Simulation summary

[r2SCAN] Cd5HgTe6 (space group P1, triclinic), bismuth atom occupying a cadmium lattice site (site 4 of 5), site fraction 1/10 (remark: doubtful): substitution energy E_sub = 2.23 eV
[PBEsol] CrPdAg2 (space group P4/mmm, tetragonal): average DOS within approximately ±0.4 eV of the Fermi level = 0.648 states/eV per atom, electron spin polarization in an energy window around E_F = 75.77 %, isotropic shear modulus μ (Hill approximation) = 52.41 GPa, VRH Young's modulus = 139.5 GPa, C11 = 176.8 GPa, C12 = 123.8 GPa
[PBEsol] TaW4Mo4, (100) film, about 10 Å thick (on the ordered crystal's own axes), with Ti for the outermost Mo: vacuum work function = 3.76 eV
[HSE06] ScHfN2 (space group R-3m), (11-20) surface, 7.9 Å film: calculated E_g = 0.00 eV
[HSE06] CuAgGeS3 (space group P1, triclinic) (remark: doubtful: it includes the strain energy of another functional's geometry): excess enthalpy over a mechanical mixture of Imm2 Cu2GeS3 and Imm2 Ag2GeS3 = 2.632 meV atom⁻¹
[PBEsol] ScIn4N5 (space group Cm, monoclinic): V/N = 15.2 Å^3/atom
[HSE06] LaCoPb2Si (space group Fmm2): average DOS within approximately ±0.4 eV of the Fermi level = 0.291 states/eV per atom
[SCAN+rVV10] Sc2TiN3 (space group I4/mmm), P substituting for N (next to 5 Sc and 1 Ti), 1 in 15: average DOS within approximately ±0.4 eV of the Fermi level = 0.236 states/eV per atom